crystal; space group; functional; ρλ figure of merit along the worst transport axis [×10⁻¹⁶ Ω m²]
InTiHf2; P4/mmm; r2SCAN; 27.8